Simulation summary

| formula | system | functional | remark | result |
|---|---|---|---|---|
| amorphous Si3N4 surface terminated with 4.3 NH2 and 4.3 NH per nm² | etch step (*N)3Si(NH2) + HF(g) + NH3(g) → (*N)2SiF(NH2) + *NH + NH3(g) (HF breaking the Si-N back bond, with NH3 as the proton's relay), initial d(Si-N) = 1.73, 1.73, 1.79, 1.79 Å at the reacting Si, 1.79 Å bond broken, cell area 1.16 nm² | r2SCAN+rVV10 | this method missed its lab check on barriers; a higher saddle may lie on the way; a lower path may exist; its edge-sharing tetrahedra may be unusually reactive; one patch of a glass that a learned potential made; one site of one small amorphous model; other bonds change too; the product has a lower form; the saddle covers only a later part of the step; the saddle covers only part of the step; the surface is metastable, as it has a lower form | ΔE‡_rev (from an intermediate) 0.65 eV |
| α-cristobalite SiO2(101) surface with 4.9 single silanol groups/nm² | reaction O-H* + TiCp(NMe2)3 → O-Ti(C5H5)(NMe2)2* + HNMe2 (first ligand exchange), 1.63 nm² supercell | RPBE//r2SCAN+rVV10 | r2SCAN+rVV10 missed its lab check on barriers; a barrierless path may exist; a higher saddle may lie on the way; the saddle covers only a later part of the step; the saddle covers only part of the step | backward activation energy from the adsorbed product complex -0.13 eV |
| Si(111) with one F on each top Si atom | etch step (*Si)SiF3 → *SiF + SiF2(g) (SiF2 leaving; once the site has reacted with 2 F2), 1.15 nm² surface cell | RPBE//r2SCAN+rVV10 | r2SCAN+rVV10 missed its lab check on barriers; an adsorbed atom starts beneath the surface; the saddle may be that of another motion | backward barrier from the adsorbed product state 0.53 eV |